Calculated properties

Within r²SCAN, LaPdPtGa in P-6m2, No. 187 is found to have a wavelength (dip in reflectance) of 480 nm and a reflectance (dip in reflectance) of 38 %.